Computed values

formula & space group & theory & DOS near E$_{F}$ (about ±0.2 eV) [states/eV per atom] \\
\hline
AlPTe$_{4}$ & I222 & PBEsol & 0.250 \\